We ran hybrid DFT (HSE06) on W(110)/m-HfO2(010)/W(110) stack with an interstitial H (at a depth of 3.8 Å into the electrode from interface 1, 9.4×10¹³ cm⁻²) (remark: one site in one model) and found that its q_B(H), the net Bader charge is -0.57 e.

When CH2C(CH2)NH2(ads) → CH2C(CH2)NH(ads) + H(ads) on Si-terminated NiSi2(111) is calculated with r2SCAN+rVV10//rev-vdW-DF2 (remark: the same calculation in rev-vdW-DF2 missed its lab check), the intrinsic activation energy of the surface step, from the adsorbed reactant is 0.81 eV.